First-principles data

ordered CuIn$_{0.5}$Al$_{0.5}$Te$_{2}$ (space group No. 82); hybrid DFT (HSE06); ΔE$_{f}$: -0.47 eV/atom
Nd$_{5}$Ge$_{3}$N (space group No. 193); DFT (r2SCAN) (remark: 4f moments left out); net spin moment: 0.00 μ_B/atom
PrCoSbH (space group No. 129); DFT (r2SCAN); ΔE$_{f}$: -0.64 eV/atom
Sr$_{2}$Pt$_{3}$Ga$_{5}$ (space group No. 72); DFT (r2SCAN); crystallographic density D$_{x}$: 9.37 g/cc; ΔE vs. competing phases: -9 meV/atom; cohesion energy: 4.34 eV/atom; density of states at the Fermi level: 0.35 per eV per atom
ordered K$_{0.5}$Li$_{0.5}$Te (space group No. 119); r2SCAN+rVV10; computed electronic band gap: 0.64 eV
CaMgPb (space group No. 62); DFT (r2SCAN); ΔE$_{f}$: -0.58 eV/atom
Sc5Se4S (space group R-3m); DFT (r2SCAN); crystallographic density D$_{x}$: 4.80 g/cc; ΔE vs. competing phases: 45 meV/atom; cohesion energy: 5.18 eV/atom; density of states at the Fermi level: 0.63 per eV per atom
NbGe$_{2}$(11-21) (space group No. 180); DFT (r2SCAN) (remark: on (11−21), next to Nb); r2SCAN E$_{act}$ for NH$_{3}$_ads dissociation: 1.35 eV; DFT-r2SCAN reaction barrier for NH$_{3}$ dissociation starting from the free molecule and clean surface: 0.02 eV; E$_{TS}$(NH$_{3}$ dissociation, r²SCAN): 0.016 eV
In$_{2}$SnTe (space group No. 122), share: 50; HSE06 with 50% exact exchange; energy gap E$_{g}$ from HSE06 with a mixing parameter of 50%: 0.98 eV
MgZnSnO$_{4}$ (space group No. 74); hybrid DFT (HSE06); HSE06 Fermi surface complexity factor for electrons: 1; HSE06 electron effective mass along the lightest direction: 0.29 m_0; HSE06 electron effective mass along the heaviest direction: 0.30 m_0; assured N$_{v}$*K* for electrons (HSE06): 1; assured conduction-band density of states effective mass at the HSE06 level: 0.29 m_0; minimum vertical separation between the two lowest conduction bands near the CBM (HSE06, up to 5 eV): 3.04 eV
Sc7V9O24 (space group P1); r2SCAN+U; formation energy of a surface O vacancy: 4.79 eV
hexagonal close-packed Y; DFT (r2SCAN); crystallographic density D$_{x}$: 4.38 g/cc; cohesion energy: 4.12 eV/atom; density of states at the Fermi level: 0.857 per eV per atom [experimental value: density 4.469 g/cm³ (hcp, 300 K), cohesive energy 424.7 kJ/mol (sublimation enthalpy at 298 K)]
Tb2(CN2)3 (space group R-3c); DFT (r2SCAN); V/N: 16.5 Å^3/atom
Rh$_{5}$B$_{2}$ (space group No. 15); DFT (r2SCAN); V/N: 11.7 Å^3/atom
LiSc2Os (space group Fm-3m), (331) surface; r2SCAN+rVV10; specific surface energy: 1.63 J m-2
Al8Te12S3 (space group C2/c); hybrid DFT (HSE06); computed electronic band gap: 1.04 eV
CsAgPSe$_{3}$ (space group No. 14); r2SCAN+rVV10; V/N: 29.4 Å^3/atom
Ce2Ni2Zn (space group Immm), (001) surface; DFT (r2SCAN); electron work function: 2.34 eV
HfB (space group No. 63); r2SCAN+rVV10; ΔE$_{f}$: -0.80 eV/atom [experimental value: HfB (phase not stated): formation enthalpy -47 kcal/mol (298 K)]
NbTe$_{3}$(010) (space group No. 63); the study of adsorption in HSE06 (starting from r2SCAN's structures); ΔE_H* (HSE06): 0.36 eV
α-Zr (space group P63/mmc), (10-10) surface; r2SCAN+rVV10; specific surface energy: 2.02 J m-2 [experimental value: Zr (α (hcp), P63/mmc): mean surface energy 1.9 J/m²]
Ca$_{16}$N$_{8}$TeF$_{7}$ (space group No. 2); hybrid DFT (HSE06); V/N: 17.0 Å^3/atom
AgZn2InTe4 (space group I-4); an optimally tuned hybrid (PBE-based); short-range HFX fraction α$_{SR}$ (tuned): 32.0 %; spread of the Wannier function used for tuning: 3.37 Å²
Zr$_{6}$N(10-12) (space group No. 164); DFT (r2SCAN); specific surface energy: 1.91 J m-2
Co$_{3}$Ru$_{4}$(10-10) (space group No. 166); DFT (r2SCAN); electron work function: 4.68 eV
Ba5Pd6 (space group Cmmm); DFT (r2SCAN); shear modulus: 15 GPa; modulus of elasticity: 41 GPa
B2 FeCo (space group Pm-3m), (110) surface; DFT (r2SCAN); r2SCAN-calculated oxygen adsorption energy ΔE_O: -0.87 eV; r2SCAN-calculated nitrogen adsorption energy ΔE_N: -0.63 eV; r²SCAN adsorption energy difference ΔE_N* − ΔE_O*: 0.239 eV
Y2Ag2InSn (space group P3m1); r2SCAN+rVV10; crystallographic density D$_{x}$: 7.37 g/cc; ΔE vs. competing phases: 23 meV/atom; cohesion energy: 4.10 eV/atom; density of states at the Fermi level: 0.43 per eV per atom
rock-salt CaS (space group Fm-3m); DFT (r2SCAN); shear modulus: 43 GPa; modulus of elasticity: 105 GPa
Cd$_{2}$TeO$_{5}$ (space group No. 15); DFT (r2SCAN); net spin moment: 0.00 μ_B/atom
SrCaZn2As3 (space group C2/m); DFT (r2SCAN); ΔE$_{f}$: -0.95 eV/atom
quaternary Heusler VFeCoSi; DFT (r2SCAN); crystallographic density D$_{x}$: 7.28 g/cc; ΔE vs. competing phases: 31 meV/atom; cohesion energy: 5.09 eV/atom; density of states at the Fermi level: 0.28 per eV per atom